Within scalar-relativistic r²SCAN, the Ru + Xe system (two neutral atoms in free space) (lowest electronic state found, spin-unrestricted) (remark: spin-contaminated, so the true ground state's may differ) is found to have an excess of α over β electrons at an interatomic distance of 0.5 Å of 0.00 and an excess of α over β electrons at an interatomic distance of 0.7 Å of 0.00. an isolated pair of neutral F and Cr atoms (lowest electronic state found, spin-unrestricted) was studied in scalar-relativistic r²SCAN, where its excess of α over β electrons at an interatomic distance of 0.4 Å equals 1, its excess of α over β electrons at an interatomic distance of 0.45 Å equals 1, its excess of α over β electrons at an interatomic distance of 0.5 Å equals 1, its excess of α over β electrons at an interatomic distance of 0.6 Å equals 1, its excess of α over β electrons at an interatomic distance of 0.7 Å equals 1 and its excess of α over β electrons at an interatomic distance of 0.8 Å equals 1. the Li + Te system (two neutral atoms in free space) (lowest electronic state found, spin-unrestricted) was studied in scalar-relativistic r²SCAN, where its excess of α over β electrons at an interatomic distance of 1.4 Å equals 1, its excess of α over β electrons at an interatomic distance of 1.5 Å equals 1, its excess of α over β electrons at an interatomic distance of 1.6 Å equals 1, its excess of α over β electrons at an interatomic distance of 1.8 Å equals 1 and its excess of α over β electrons at an interatomic distance of 2 Å equals 1. Within scalar-relativistic LDA, the As + Ru system (two neutral atoms in free space) (lowest electronic state found, spin-unrestricted) (remark: unlike r2SCAN's) is found to have an excess of α over β electrons at an interatomic distance of 0.8 Å of 1, an excess of α over β electrons at an interatomic distance of 0.9 Å of 1, an excess of α over β electrons at an interatomic distance of 1 Å of 1 and an excess of α over β electrons at an interatomic distance of 2 Å of 1. Within scalar-relativistic r²SCAN, the Cd + Hg system (two neutral atoms in free space) (lowest electronic state found, spin-unrestricted) is found to have an excess of α over β electrons at an interatomic distance of 0.4 Å of 0.00, an excess of α over β electrons at an interatomic distance of 0.45 Å of 0.00, an excess of α over β electrons at an interatomic distance of 0.5 Å of 2, an excess of α over β electrons at an interatomic distance of 0.6 Å of 2, an excess of α over β electrons at an interatomic distance of 0.7 Å of 2 and an excess of α over β electrons at an interatomic distance of 0.8 Å of 2. an isolated pair of neutral S and Ga atoms (lowest electronic state found, spin-unrestricted) was studied in scalar-relativistic r²SCAN, where its excess of α over β electrons at an interatomic distance of 0.2 Å equals 3, its excess of α over β electrons at an interatomic distance of 0.25 Å equals 3, its excess of α over β electrons at an interatomic distance of 0.3 Å equals 1, its excess of α over β electrons at an interatomic distance of 0.35 Å equals 3, its excess of α over β electrons at an interatomic distance of 0.4 Å equals 3 and its excess of α over β electrons at an interatomic distance of 0.45 Å equals 1. Within scalar-relativistic Hartree-Fock, the Zn + Sb system (two neutral atoms in free space) (lowest electronic state found, spin-unrestricted) (remark: unlike r2SCAN's) is found to have an excess of α over β electrons at an interatomic distance of 0.3 Å of 3, an excess of α over β electrons at an interatomic distance of 0.35 Å of 3, an excess of α over β electrons at an interatomic distance of 2 Å of 3 and an excess of α over β electrons at an interatomic distance of 2.2 Å of 3. Within scalar-relativistic CCSD(T), an isolated pair of neutral Xe and Bi atoms (lowest electronic state found, spin-unrestricted) (remark: unlike r2SCAN's) is found to have an excess of α over β electrons at an interatomic distance of 0.8 Å of 5 and an excess of α over β electrons at an interatomic distance of 0.9 Å of 3. an isolated pair of neutral Mo atoms (lowest electronic state found, spin-unrestricted) was studied in scalar-relativistic CCSD(T) (remark: unlike r2SCAN's), where its excess of α over β electrons at an interatomic distance of 0.45 Å equals 0.00, its excess of α over β electrons at an interatomic distance of 0.5 Å equals 0.00, its excess of α over β electrons at an interatomic distance of 0.6 Å equals 0.00 and its excess of α over β electrons at an interatomic distance of 0.7 Å equals 0.00. the Br + Ru system (two neutral atoms in free space) (lowest electronic state found, spin-unrestricted) was studied in scalar-relativistic r²SCAN, where its excess of α over β electrons at an interatomic distance of 2.2 Å equals 3. Within scalar-relativistic MP2, the I + Re system (two neutral atoms in free space) (lowest electronic state found, spin-unrestricted) (remark: unlike r2SCAN's) is found to have an excess of α over β electrons at an interatomic distance of 0.6 Å of 2. Within scalar-relativistic CCSD(T), the Si + Zr system (two neutral atoms in free space) (lowest electronic state found, spin-unrestricted) (remark: unlike r2SCAN's) is found to have an excess of α over β electrons at an interatomic distance of 1.4 Å of 0.00, an excess of α over β electrons at an interatomic distance of 1.5 Å of 0.00 and an excess of α over β electrons at an interatomic distance of 2.2 Å of 2. Within scalar-relativistic r²SCAN, the He + Ru system (two neutral atoms in free space) (lowest electronic state found, spin-unrestricted) (remark: spin-contaminated, so the true ground state's may differ) is found to have an excess of α over β electrons at an interatomic distance of 0.2 Å of 0.00. the Li + V system (two neutral atoms in free space) (lowest electronic state found, spin-unrestricted) was studied in scalar-relativistic ωB97M-V (remark: unlike r2SCAN's), where its excess of α over β electrons at an interatomic distance of 1.4 Å equals 4, its excess of α over β electrons at an interatomic distance of 1.5 Å equals 4 and its excess of α over β electrons at an interatomic distance of 1.6 Å equals 4. Within scalar-relativistic r²SCAN, the K + I system (two neutral atoms in free space) (lowest electronic state found, spin-unrestricted) is found to have an excess of α over β electrons at an interatomic distance of 1.3 Å of 2, an excess of α over β electrons at an interatomic distance of 1.4 Å of 0.00, an excess of α over β electrons at an interatomic distance of 1.5 Å of 0.00, an excess of α over β electrons at an interatomic distance of 1.6 Å of 0.00, an excess of α over β electrons at an interatomic distance of 1.8 Å of 0.00 and an excess of α over β electrons at an interatomic distance of 2 Å of 0.00. Within scalar-relativistic r²SCAN, the Ge + Se system (two neutral atoms in free space) (lowest electronic state found, spin-unrestricted) is found to have an excess of α over β electrons at an interatomic distance of 0.25 Å of 0.00, an excess of α over β electrons at an interatomic distance of 0.3 Å of 2, an excess of α over β electrons at an interatomic distance of 0.35 Å of 2, an excess of α over β electrons at an interatomic distance of 0.4 Å of 2, an excess of α over β electrons at an interatomic distance of 0.45 Å of 2 and an excess of α over β electrons at an interatomic distance of 0.5 Å of 2.